MS0 gives AlPtHf (space group P6₃/mmc) (same cell size and shape as TiPtAl) a density of states within about 0.2 eV of the Fermi energy of 0.456 states/eV per atom.
DFT-LDA predicts that Al₃CuNiPt (space group P3m1) has a density of states within about 0.2 eV of the Fermi energy of 0.240 states/eV per atom.
DFT (PBEsol) gives Sn₉Si (space group R3m) (+3% equibiaxial strain in (0001), other strain components zero) a density of states within about 0.2 eV of the Fermi energy of 0.099 states/eV per atom, a strain energy per atom of 18.66 meV atom⁻¹ and an avg. in-plane stress (+ = tension) of 2.755 GPa.
BEEF-vdW gives Al₄RhCu₃ (space group Cmmm) a density of states within about 0.2 eV of the Fermi energy of 0.213 states/eV per atom.
hybrid DFT (HSE06) predicts that Sr2Cu2Al (space group Immm) (on the lattice of Sr2Zn2Al) has a density of states within about 0.2 eV of the Fermi energy of 0.497 states/eV per atom.
rSCAN predicts that GaCuZr₆ (space group Pm3̄) has a density of states within about 0.2 eV of the Fermi energy of 0.871 states/eV per atom.
r2SCAN+D3(BJ)-ATM+SOC gives Zr2MoAu (space group Fm-3m) (+1% biaxial strain in the (001) plane) a density of states within about 0.2 eV of the Fermi energy of 0.780 states/eV per atom, a ⟨v_F⟩ of 3.957 10⁵ m/s, a strain energy per atom of 2.133 meV atom⁻¹ and an avg. in-plane stress (+ = tension) of 1.873 GPa.
DFT (PBEsol) gives Ga₅N₄As (space group I4̄m2) (same cell size and shape as Al₅N₄As) a density of states within about 0.2 eV of the Fermi energy of 0.100 states/eV per atom.
DFT (PBEsol) predicts that La₂Sb (space group P4/nmm) has a density of states within about 0.2 eV of the Fermi energy of 1.229 states/eV per atom, a polarization-averaged intraband plasma energy of 2.719 eV, an in-plane Drude plasma frequency of 3.020 eV, a ħω_p,c of 1.985 eV, a ρ × λ (directional average) of 20.74 10⁻¹⁶ Ω m² and a ρλ perpendicular to the c-axis of 16.97 10⁻¹⁶ Ω m².
hybrid DFT (HSE06) gives Hf3MoC4 (space group Cmmm) a density of states within about 0.2 eV of the Fermi energy of 0.306 states/eV per atom, a Hill shear modulus of 212.4 GPa, an isotropic Young's modulus in the Voigt–Reuss–Hill (VRH) scheme of 507.6 GPa, a Poisson's ratio from the Hill-averaged bulk and shear moduli of 0.195, a polycrystalline longitudinal elastic wave velocity v_l of 6.835 km/s and an aggregate shear-wave velocity V_S of 4.207 km/s.
SCAN gives NiRuMo₂ (space group P4/mmm) a density of states within about 0.2 eV of the Fermi energy of 0.595 states/eV per atom and a ⟨v_F⟩ of 5.203 10⁵ m/s.
HISS gives AlNiAs (space group F4̄3m) a density of states within about 0.2 eV of the Fermi energy of 0.142 states/eV per atom.